Calculated properties

DFT-r2SCAN gives a neutral Ti-on-Al antisite (next to 10 Al and 2 Ti) in TiAl7 (space group Fm-3m) (32-atom cell) an average outward movement of the atoms coordinating the defect site of -0.007 Å and a largest host-atom relaxation distance of 0.082 Å.
PET-OMAD-S (machine-learned potential) gives a VMo4Ir5(110) slab (space group P4/mmm, No. 123) (7.7-Å-thick slab) an E_surf of 3.19 J m-2.
DFT-HSE06 predicts that Ti8Al2CN5 (space group P-3m1, No. 164) has an E_form of -1.48 eV/atom.
DFT-HSE06 gives an In atom occupying a Hg lattice site (In(Hg)) in MgHg2S3 (space group Imm2, No. 44) (1 of 10 replaced) (remark: doubtful: it includes the strain energy of another functional's geometry) a ΔE_sub of -0.16 eV.